Simulation summary

formula & space group & system & theory & remark & ⁹¹Zr anisotropic hyperfine coupling constant b (A∥ = a + 2b) [MHz] \\
\hline
monoclinic HfO4Zr & Pc, no. 7 & C substitutional on O (CO), polar orthorhombic phase, Hf and Zr in alternate (001) planes, charge -1, spin 1/2, on the O site with 2 Hf and 2 Zr at a mean 2.19 Å, about C1 symmetry, nucleus: Zr with 6 O at 2.04 to 2.32 Å and 1 C at 2.19 Å, 2.19 Å from the atom with the most spin & DD-PBE0 on HSE06 geometries & this charge is never the stable one; the isotropic part lacks core polarization & -8.75 \\
monoclinic ZrO2 & P21/c & F on O's site, charge 0, spin 1/2, on the O site with 3 Zr at a mean 2.09 Å, about C1 symmetry, nucleus: Zr with 7 O at 2.06 to 2.29 Å, 5.73 Å from the atom with the most spin & PBEsol on HSE06 geometries & hardly checked against measurements for such a metal; the orbital term is left out, and may be large; the isotropic part lacks core polarization & 0.63 \\